zinc-blende CdTe in F-43m, Ru on Cd's site, net spin 3 μB at charge +1 and 4 μB at charge 0, in a metastable form at charge +1 by DD-r²SCAN (remark: a lower electronic state was found; from an extrapolated curve; such values missed their lab check) => Franck–Condon relaxation energy in charge state +1 after a vertical transition from charge state 0 0.19 eV, HR factor, q = +1, starting at the q = 0 geometry 23